Calculated properties

Tl2Ac2HfS6 (C2/m, No. 12) by r2SCAN+rVV10 => electron mass parallel to the b-axis 0.52 m_e, conduction-band effective mass along a 0.54 m_e, effective mass of electrons along the ab-plane normal 1.0 m_e